DFT results

According to r2SCAN meta-GGA, Ir5Cu3 (P-6m2) has a modulus of rigidity (G) of 136 GPa and an elastic modulus of 350 GPa.
According to r2SCAN, on the structure from r2SCAN+U, monoclinic CoNbO<sub>4</sub> (C2/m, no. 12) has a r2SCAN electronic dielectric constant ε<sub>∞</sub> of 6.95.
At the GGA-PBE level, Gd8C3S6 (P-31m) shows a computed band-gap energy of 0.05 eV.
According to r2SCAN meta-GGA, CsAlTi2O6 (Immm) has a heat of formation of -3.13 eV per atom.
According to r2SCANh, PbF4 (I4/mmm) has a heat of formation of -2.05 eV per atom. Experiment gives it a formation enthalpy of -225.1 kcal/mol (single crystal, 298 K).
According to HSE06 hybrid DFT, trigonal Li<sub>2</sub>BaHfGe<sub>2</sub>O<sub>8</sub> (P-3, no. 147) has a magnetization M of 0.00 μ_B/atom.
According to r2SCAN+U, orthorhombic Tl<sub>3</sub>NiF<sub>5</sub> (Pmm2, no. 25) has a density of 8.16 g/cm³ and an energy above the convex hull of competing phases of 13 meV/atom.
At the GGA-PBE level, half-Heusler yttrium palladium bismuthide shows a density of 8.81 g/cm³, an energy above the convex hull of competing phases of -140 meV/atom, an atomization energy per atom of 4.43 eV per atom and a DOS at the Fermi level of 0.015 per eV per atom.
According to r2SCAN+rVV10, hexagonal LiSrAs (P-62m, no. 189) has a computed band-gap energy of 1.64 eV.
According to r2SCAN meta-GGA, Na3OCl (Pm-3m) has a magnetization M of 0.00 μ_B/atom.
At the HSE06+D3 level, monoclinic B<sub>3</sub>SeS<sub>4</sub> (Pm, no. 6) shows a computed minimum direct band gap of 2.29 eV, a density of 2.40 g/cm³ and an energy above the convex hull of competing phases of 29 meV/atom.
At the r2SCAN+U level, BaNi3O6 (C2/m) shows a computed band-gap energy of 1.06 eV.
At the HSE06 hybrid DFT level, TlF (P4/nmm) shows a computed band-gap energy of 3.61 eV.
At the optB86b-vdW level, La2Y2GeH2TeS2 (R3m) shows a computed band-gap energy of 0.00 eV.
At the r2SCAN meta-GGA level, tetragonal Sr<sub>2</sub>MgReO<sub>6</sub> (I4/m, no. 87) shows a maximum magnetic moment on an individual atom of 0.46 Bohr magnetons, a J<sub>s</sub> of 0.10 T, an absolute spin polarisation at the Fermi level of 100 % and an energy gain of the FM state over the most stable alternative spin configuration of 14 meV per magnetic atom.
According to r2SCAN+rVV10, monoclinic Cs<sub>2</sub>Zn<sub>3</sub>TeS<sub>3</sub> (C2/m, no. 12) has a density of 4.63 g/cm³, an energy above the convex hull of competing phases of 91 meV/atom and an atomization energy per atom of 3.06 eV per atom.
At the r2SCAN+U level, rhombohedral FeCrO<sub>3</sub> (R-3, no. 148) shows a magnetization M of 0.40 μ_B/atom.
According to r2SCAN meta-GGA, Hg-1234 (Ba<sub>2</sub>Ca<sub>3</sub>Cu<sub>4</sub>HgO<sub>10</sub>) has a maximum magnetic moment on an individual atom of 0.47 Bohr magnetons, a J<sub>s</sub> of 0.00 T and an energy gain of the FM state over the most stable alternative spin configuration of -40 meV per magnetic atom.
According to r2SCAN+U, Mn2CrTaO6 (R3) has a density of 6.66 g/cm³.
According to HSE06+D3, pyrargyrite silver thioantimonite has a magnetization M of 0.00 μ_B/atom.
At the r2SCAN meta-GGA level, tetragonal uranium nitride bromide (UNBr) (P4/nmm, no. 129) shows a density of 8.37 g/cm³, an energy above the convex hull of competing phases of -101 meV/atom, an atomization energy per atom of 5.70 eV per atom and a DOS at the Fermi level of 0.47 per eV per atom.
According to r2SCAN meta-GGA, tetragonal K<sub>2</sub>NaTaSe<sub>6</sub> (P-42m, no. 111) has a cell volume per atom of 30.5 Å³/atom.
According to GGA-PBEsol, KMnVO4 (P321) has a heat of formation of -2.10 eV per atom.
According to r2SCAN+rVV10, monoclinic NbVO<sub>3</sub>(OH) (Cc, no. 9) has a maximum magnetic moment on an individual atom of 1.89 Bohr magnetons, an absolute spin polarisation at the Fermi level of 100 % and an energy gain of the FM state over the most stable alternative spin configuration of 4 meV per magnetic atom.